Simulation summary

TaW3Se4Te4 (P3m1), neutral Te-on-Se antisite (site 1 of 4), 36-atom cell
functional: rVV10
electronic density of states near the Fermi level (within about 0.4 eV): 0.252 states/eV per atom